With optPBE-vdW, we obtain for Zr4PtCu [Cmmm, no. 65] a V/N of 20.0 Å3/atom.
With PET-OMAD-S (machine-learned potential), we obtain for PdBaAs [P-6m2] a V/N of 25.4 Å3/atom.
With PET-OMat-S (machine-learned potential), we obtain for InNiF6 [R-3, no. 148] a V/N of 13.6 Å3/atom.
With HSE, we obtain for HfRh2Ga [I4/mmm, no. 139] a Debye characteristic temperature from elastic data of 357.9 K.
With LDA, we obtain for Ti6AlSiC4 [P-6m2] an E_form of -0.90 eV/atom.
With r²SCAN, we obtain for Zr2Ni2Sn [Cmmm, no. 65] (+1.5% biaxial strain in the (010) plane, other dimensions held) (remark: without LO-TO splitting) an ω_max(Γ) of 239 cm⁻¹.
Calculations on Cs2ZrF6 [P-3m1] with GGA-PBEsol (remark: without LO-TO splitting) yield an ω_max(Γ) of 562 cm⁻¹.
With GFN1-xTB (tight binding), we obtain for In3PAs2 [Cmc21, no. 36] a softest optical mode frequency at q = 0 (negative if unstable) of 25.39 cm⁻¹.
With r²SCAN+SOC, we obtain for Nb6CN5 [Amm2] an E_form of -1.20 eV/atom.
Calculations on Ta2NbCN2 [Pm, no. 6] with r²SCAN+SOC yield an E_form of -1.02 eV/atom.
Calculations on TiSn2 [I4/mcm, no. 140] with PET-OMat-S (machine-learned potential) yield a highest Gamma-point phonon wavenumber of the calculated cell of 246.8 cm⁻¹.
Calculations on ordered Mg0.75Zn0.25O [P-6m2, no. 187] with GGA-PBEsol yield a V/N of 11.1 Å3/atom.
Calculations on LaBiGa2O6 [R3] with SevenNet-l3i5 (machine-learned potential) yield a V/N of 12.3 Å3/atom.
With PBEsol+DMFT, we obtain for Ni4Ag [R-3m, no. 166] a max. long-lived d moment (PM state) of 0.357 μ_B, a max. d-shell μ_inst of 1.044 μ_B and a quasiparticle mass renormalization of 2.499.
With GGA-PBEsol, we obtain for CoPt2Si6 [P-3m1, no. 164] a B_0 of 171 GPa.
With HSE, we obtain for Cs2SnCl4IBr [I4mm] a highest Gamma-point phonon wavenumber of the calculated cell of 287.4 cm⁻¹ and a ΔE_mix vs. I4/mmm Cs2SnCl4Br2 and I4/mmm Cs2SnCl4I2 of 1.974 meV atom⁻¹.
With HSE03, we obtain for TiWP [Pmmn, no. 59] a calculated electronic band gap of 0.00 eV.
With PBEsol+D3(BJ)-ATM, we obtain for zinc-blende MgTe (+2% uniaxial strain along [001], other dimensions held) (remark: without LO-TO splitting) an ω_max(Γ) of 245 cm⁻¹. Measurements on unstrained MgTe (phase not stated) find a zone-centre TO phonon of 235 cm⁻¹ (300 K, Raman spectroscopy).
With HSE, we obtain for SrMgOTe [P63mc, no. 186] a C13 of 30.08 GPa, a C33 of 72.56 GPa, a C44 of 26.65 GPa, an isotropic Poisson ratio (VRH) of 0.279, an aggregate compressional wave velocity V_P of 4.314 km/s and a polycrystalline shear wave velocity of 2.390 km/s.
Calculations on InGaAl2N4 [Amm2, no. 38] with LDA yield a V/N of 11.6 Å3/atom.
Calculations on zinc-blende BeS [F-43m] with GGA-PBEsol (remark: without LO-TO splitting) yield an ω_max(Γ) of 576 cm⁻¹.
Calculations on inverse Heusler Fe2CoSi [F-43m, no. 216] (+0.75% biaxial strain in the (001) plane) with LDA yield a V/N of 10.3 Å3/atom.
Calculations on Hf4GeC2P [P-6m2, no. 187] with GGA-PBEsol yield a B_0 of 176 GPa.
Calculations on Mn5Al2 [R-3m] with LDA yield a mean density of states in a window of roughly ±0.2 eV centred on E_F of 1.048 states/eV per atom, a spin polarisation near the Fermi level of 41.34 % and a maximum local spin moment of 1.943 μ_B.
With PET-OMAD-S (machine-learned potential), we obtain for ZrRh2Pd [P4/mmm, no. 123] an E_form of -0.74 eV/atom.
Calculations on MoAlO4 [Cmmm, no. 65] with r²SCAN (remark: without LO-TO splitting) yield an ω_max(Γ) of 864 cm⁻¹.
With HSE, we obtain for Rb2CrF5 [P4/mmm, no. 123] (+4.5% biaxial strain in the (001) plane) a net magnetic moment μ of 0.00 μB per atom.
Calculations on CuAgIn4 [P4/mmm, no. 123] with GGA-PBEsol yield a softest optical mode frequency at q = 0 (negative if unstable) of 69.97 cm⁻¹.
Calculations on SrAgAsO4 [Cmcm, no. 63] with PET-OMat-S (machine-learned potential) yield a G_VRH of 25.24 GPa, a Hill-averaged Young's modulus of 68.00 GPa, an isotropic Poisson ratio (VRH) of 0.347, an aggregate compressional wave velocity V_P of 4.636 km/s, a polycrystalline shear wave velocity of 2.244 km/s and a Debye characteristic temperature from elastic data of 299.1 K.
With r²SCAN+D3(BJ), we obtain for CCl2F2 [Fdd2, no. 43] (remark: without LO-TO splitting) an ω_max(Γ) of 1126 cm⁻¹.
With GGA-PBEsol, we obtain for Pb2HfTiO6 [R3, no. 146] an E_form of -2.43 eV/atom.
Calculations on Ag3As [Pmmn, no. 59] with optB88-vdW yield a mean density of states in a window of roughly ±0.2 eV centred on E_F of 0.251 states/eV per atom.